| Crystal | Space group | System | Functional | Remark | Work function [eV] |
|---|---|---|---|---|---|
| HfAgGe2 | P4/nmm | (101) surface, 10.7 Å film | HSE06 hybrid DFT | - | 4.90 |
| NiPt5 | Cmmm | (010) surface, 5.8 Å film | r2SCAN meta-GGA | - | 5.61 |
| AuCo2Zr2 | P4/mbm | (100) surface, 3.4 Å film | DFT (PBEsol) | - | 3.77 |
| ZnCu2Au | I-4m2 | (100) surface, 9.4 Å film | HSEsol | - | 4.46 |
| Pd2Nb | Immm | (010) surface, 5.9 Å film | r2SCAN meta-GGA | - | 4.21 |
| PdRuGeSi | Pmn21 | (010) surface, 11.3 Å film | HSE06 hybrid DFT | - | 4.81 |
| Sn2YMg | I4/mmm | (100) surface, 6.8 Å film | SCAN+rVV10 | - | 3.64 |
| Os2B3 | P63/mmc | (10-10) surface, 7.6 Å film | DFT-LDA | - | 5.47 |
| Ni2ZrMg | Fm-3m | (110) surface, 8.7 Å film | DFT-LDA | - | 4.05 |
| ScBa2O4 | I4/mmm | (100) surface, 4.1 Å film | r2SCAN meta-GGA | - | 4.30 |
| Ni2CoRu | R-3m | (11-20) surface, 5.1 Å film | DFT (PBEsol) | - | 4.57 |
| Ru5TiSi4 | P4/mmm | (101) surface, 8.6 Å film | r2SCAN meta-GGA | - | 4.32 |
| RhPdZnGa | - | (110) film, about 8 Å thick, with Sn for the outermost Ga | r2SCAN meta-GGA | - | 4.65 |
| AuVNb2 | P4/mmm | (110) surface, 11.4 Å film | r²SCAN+SOC | - | 4.42 |
| MgAgZn2 | I-4m2 | (100) surface, 4.1 Å film | DFT (PBEsol) | doubtful | 3.84 |
| AlNi2Ti2 | P4/mbm | (100) surface, 6.7 Å film | r2SCAN meta-GGA | - | 3.94 |
| Pd3Pt2Y | R-3m | (0001) surface, 21.1 Å film | DFT (PBEsol) | - | 4.23 |
| V3Ti | P4/nmm | (100) surface, 6.0 Å film | HSE06 hybrid DFT | - | 3.53 |
| Hf5N4 | I4/m | (100) surface, 14.2 Å film | BEEF-vdW | - | 3.14 |
| Bi4Sb2SeTe8 | - | neutral Se-on-Sb antisite in a sheet, 30-atom cell | r²SCAN+D3(BJ)-ATM | doubtful | 5.08 |
| TiCrMnAl | F-43m | (110) surface, 4.2 Å film | r2SCAN meta-GGA | doubtful | 4.15 |
| CrNi5 | P4/mmm | (101) surface, 9.5 Å film | r2SCAN meta-GGA | doubtful | 4.41 |
| Ni2YSiP | I4mm | (100) surface, 7.7 Å film | HSE06 hybrid DFT | - | 4.14 |
| ZnRh2Sr | R-3m | (11-20) surface, 10.9 Å film | vdW-DF2 | - | 3.49 |